DFT results

Calculations on MgCdAgInS4 (space group Cm, #8) with PBEsol+D3(BJ) (remark: doubtful: it includes the strain energy of another functional's geometry) yield an excess enthalpy over a mechanical mixture of Cm Mg2AgInS4 and Cm Cd2AgInS4 of 0.729 meV atom⁻¹.